Computed values

formula  space group  case  theory  remark  result
BiCr2Te6  P-31m, no. 162  -  r2SCAN+rVV10  -  near-Fermi-level density of states (DOS, window half-width ≈ 0.2 eV) 0.521 states/eV per atom; electron spin polarization in an energy window around E_F -3.74 %; maximum local spin moment 3.124 Bohr magnetons
Ti3Cr5  Im-3m  on the lattice of V3Cr5  r²SCAN  doubtful  near-Fermi-level density of states (DOS, window half-width ≈ 0.2 eV) 0.902 states/eV per atom; electron spin polarization in an energy window around E_F -65.23 %; maximum local spin moment 1.787 Bohr magnetons
Hf5C4N  R-3m, no. 166  -  OFR2  -  near-Fermi-level density of states (DOS, window half-width ≈ 0.2 eV) 0.147 states/eV per atom
Zn4Cu3Mn  P4/mmm, no. 123  -  optPBE-vdW  -  near-Fermi-level density of states (DOS, window half-width ≈ 0.2 eV) 0.346 states/eV per atom; electron spin polarization in an energy window around E_F -18.59 %; maximum local spin moment 2.646 Bohr magnetons
SnMn8  I4/mmm, no. 139  +2% [001] uniaxial strain  OFR2  -  near-Fermi-level density of states (DOS, window half-width ≈ 0.2 eV) 1.131 states/eV per atom
Nb3S5Se  P3m1, no. 156  -  LDA  -  near-Fermi-level density of states (DOS, window half-width ≈ 0.2 eV) 0.959 states/eV per atom
Ru2Mo  C2/m, no. 12  -  GGA-PBEsol  -  near-Fermi-level density of states (DOS, window half-width ≈ 0.2 eV) 0.830 states/eV per atom
Ni5Co  P-62m, no. 189  +2% isotropic strain within the (0001) plane  r²SCAN  -  near-Fermi-level density of states (DOS, window half-width ≈ 0.2 eV) 1.407 states/eV per atom; electron spin polarization in an energy window around E_F -79.35 %; maximum local spin moment 2.061 Bohr magnetons; E_strained − E_unstrained 9.738 meV per atom; half-trace of the in-plane stress tensor (compression negative) 7.297 GPa
PdCoCaGe2  I-4m2, no. 119  -  r²SCAN  -  near-Fermi-level density of states (DOS, window half-width ≈ 0.2 eV) 0.459 states/eV per atom; electron spin polarization in an energy window around E_F 4.46 %; Voigt–Reuss–Hill shear modulus 47.52 GPa; Hill-averaged Young's modulus 122.0 GPa; elastic constant C11 162.4 GPa; elastic constant C12 40.51 GPa
Pd2GdSi2  I4/mmm, no. 139  -1.5% [001] uniaxial strain  HSE  -  near-Fermi-level density of states (DOS, window half-width ≈ 0.2 eV) 0.342 states/eV per atom; electron spin polarization in an energy window around E_F -3.91 %; maximum local spin moment 7.095 Bohr magnetons
TiHf2Te6  C2/m, no. 12  -  TM  -  near-Fermi-level density of states (DOS, window half-width ≈ 0.2 eV) 0.330 states/eV per atom
AlInAsSb  P4/mmm, no. 123  cell parameters taken from InGaAsSb  SCAN  -  near-Fermi-level density of states (DOS, window half-width ≈ 0.2 eV) 0.543 states/eV per atom; mean carrier speed at the Fermi energy 7.353 10⁵ m/s
B2 AlIr  -  +1.5% isotropic strain within the (111) plane  r2SCAN+rVV10  doubtful  near-Fermi-level density of states (DOS, window half-width ≈ 0.2 eV) 0.271 states/eV per atom; mean carrier speed at the Fermi energy 4.432 10⁵ m/s
Sc2RuPd  Fm-3m  -  r²SCAN  -  near-Fermi-level density of states (DOS, window half-width ≈ 0.2 eV) 0.349 states/eV per atom; mean carrier speed at the Fermi energy 5.075 10⁵ m/s
Ga5CuRu4  P4/mmm, no. 123  -  GGA-PBEsol  -  near-Fermi-level density of states (DOS, window half-width ≈ 0.2 eV) 0.627 states/eV per atom; Voigt–Reuss–Hill shear modulus 84.64 GPa; Hill-averaged Young's modulus 222.7 GPa; elastic constant C11 288.9 GPa; elastic constant C12 162.7 GPa; elastic constant C13 151.5 GPa
PbCa2Ba  Cmcm, no. 63  -  r2SCAN-L  -  near-Fermi-level density of states (DOS, window half-width ≈ 0.2 eV) 0.423 states/eV per atom